Simulation summary

crystal & symmetry & system & theory & remark & result \\
\hline
In$_4$Se$_3$S & P6$_3$mc, #186 & - & r2SCAN and r2SCAN+rVV10 & signs depend on the cell's orientation & ions' part of the Pockels coefficient (r13) -0.03 pm/V; ions' part of the Pockels coefficient (r51) -0.07 pm/V; ions' part of the Pockels coefficient (r33) -0.13 pm/V \\
SnZrO$_4$ & I$\bar{4}$m2, #119 & absolute temperature 300 K & DFT-r2SCAN & - & frequency below which heat is carried in 100 nm grains (50%) 109 cm-1; frequency below which heat is carried in 100 nm grains (90%) 281 cm-1 \\